| formula | space group | functional | remark | result | observed |
|---|---|---|---|---|---|
| MoHfO5 | P2_1/c | DFT (r2SCAN) | - | mass per unit volume 6.75 g/cm^3; E_hull (compound itself excluded from the hull) 47 meV/atom; cohesive energy of the solid 6.51 eV atom⁻¹ | - |
| LaCI | C2/m | r2SCAN+rVV10 | - | mass per unit volume 5.44 g/cm^3; cohesive energy of the solid 5.57 eV atom⁻¹; DOS at the Fermi level 0.32 per eV per atom | - |
| Fe2MgAg2S5 | Cm | DFT (r2SCAN) | - | enthalpy of formation -0.64 eV atom⁻¹ | - |
| RuFeSr2O6 | C2/m | r2SCAN+U | - | theoretical band gap 1.16 eV | - |
| CrNd2N3 | Immm | DFT (r2SCAN) | 4f moments left out | magnetic moment 0.00 μ_B/atom | - |
| Mn2SrO4 | Ama2 | r2SCAN+U+rVV10 | - | mass per unit volume 5.32 g/cm^3 | - |
| SrNi3 | R-3m | DFT (r2SCAN) | - | cell volume per atom 15.4 Å3/atom | - |
| USc2YO6 | Pmc2_1 | r2SCAN+U | - | mass per unit volume 6.72 g/cm^3; E_hull (compound itself excluded from the hull) 35 meV/atom | - |
| alpha-molybdenum trichloride | C2/m | hybrid DFT (HSE06) | - | theoretical minimum vertical gap between the valence and conduction bands 3.34 eV | - |
| AlLiRb2F6 | R-3m | DFT (PBE) | - | magnetic moment 0.00 μ_B/atom | - |
| RuScPb2O6 | C2/m | DFT (r2SCAN) | - | magnetic moment 0.00 μ_B/atom | - |
| Cr5TeI8 | C2/m | DFT (r2SCAN) | - | theoretical minimum vertical gap between the valence and conduction bands 0.82 eV | - |
| Ta2BiCsO7 | Amm2 | DD-r2SCANH with spin-orbit coupling | - | theoretical band gap 5.51 eV | - |
| bixbyite-type vanadium(III) oxide | - | DFT (r2SCAN) | - | enthalpy of formation -2.63 eV atom⁻¹ | V2O3 (R-3c): formation enthalpy = -290 kcal/mol (298 K) |
| NaHP2O6 | Cc | DFT (r2SCAN) | - | cell volume per atom 13.1 Å3/atom | - |
| Th2O3Se | P4/nmm | r2SCAN+rVV10 | - | magnetic moment 0.00 μ_B/atom | - |